Computed values

r²SCAN predicts that tetragonal BaCu2AgIn [I4mm, #107] (remark: doubtful: the cell and its end members may not have kept one structure) has a mixing enthalpy with respect to I4mm BaAg3In and I4mm BaCu3In of -1.446 meV/atom.